[TASK on r2SCAN geometries] bulk AlAs (F-43m) in which 3.12% of the aluminum sites are occupied by cadmium (impurity density 6.8×10²⁰ cm⁻³), periodically repeated neutral dopants, lattice constants fixed at the undoped r2SCAN values, no SOC (remark: the same calculation in HSE06 missed its lab check): theoretical energy gap change of the dopant-free host with an equal number of holes in a homogeneous neutralizing background = 0.028 eV, m*_opt (undoped host + jellium, same hole concentration) = 0.557 mₑ, unscreened plasmon energy of the undoped host at matched hole density in a homogeneous neutralizing background = 1.30 eV
[HSE06 on r2SCAN geometries] bromine-doped R3m InGaZnO4 with a dopant concentration of 3.1×10²¹ cm⁻³ (6.25% of the oxygen sites), Ga/Zn layer-ordered crystal, charge-neutral dopants repeated periodically, Ga_1Zn_3-coordinated site of symmetry 3m, cell at the pristine-host r2SCAN lattice, spin-orbit omitted (remark: this method missed its lab check; the structure may be peculiar to so small a cell): theoretical Δ(EC − EV) of the pristine host with the same density n of jellium-compensated electrons = -0.244 eV, increase in the optical gap ΔEg,opt (undoped host, equal electron density in jellium) = 1.878 eV, optical effective mass of the undoped host with the same number of electrons added in a jellium background = 0.610 mₑ, unscreened plasma energy Ep of the undoped host with an equal conduction-electron density on a uniform positive background = 2.63 eV